At the DFT-r2SCAN level, Be1 Cd1 Ge2 P4 in No. 121 shows a crystal density of 4.10 g/cm3, an energy above the convex hull of competing phases of 55 meV atom⁻¹ and an energy of cohesion of 3.47 eV/atom.

At the DFT-r2SCAN level, Hf3Fe8Al in R3m shows a crystal density of 9.99 g/cm3, an energy above the convex hull of competing phases of 18 meV atom⁻¹, an energy of cohesion of 5.23 eV/atom and a DOS(EF) of 0.41 per eV per atom.